DFT results

Ge(100)-(2×1), with one H on each dimer atom, etch step (*Ge)2(*GeH)GeBr + HBr(g) → (*Ge)(*GeH)GeBr2 + *GeH (HBr breaking the Ge-Ge back bond), 1.28 nm² cell by r2SCAN+rVV10 (remark: not checked against measurements) → reaction energy (from the separated reactants to the product) 0.07 eV
ZrO₂:Al (Pca2₁, 12.5% cation-site substitution, 3.12% of O sites vacant for charge balance), clamped to the polar phase's (001) plane at 0% biaxial strain, in its own lowest orientation, one quasi-random Zr28Al4O62 cell by DFT-r2SCAN (remark: not checked against measurements; the best-oriented polar phase is strongly distorted) → shortest edge of the pseudocubic cell 5.037 Å, middle edge of the pseudocubic cell 5.049 Å, longest edge of the pseudocubic cell 5.267 Å